DFT results

Compound & Symmetry & System & Functional & Remark & Theoretical band gap [eV] \\
\hline
Ge$_{10}$SiC & #8 & P = 2 GPa & r2SCAN & - & 0.00 \\
ZnAg$_2$Br$_2$I$_2$ & #1 & - & LDA & - & 1.68 \\
ZnAg$_2$SiSe$_2$Te$_2$ & #5 & +2% [100] uniaxial strain, lateral dimensions fixed & HSE06 & - & 1.16 \\
rhombohedral BiBaO$_3$ & - & shear strain of +1.2% between the [0001] and [11-20] directions & r2SCAN & doubtful: the cells may differ in a second way, such as a distortion that only some of them made, so their differences needn't come from the stated change & 0.25 \\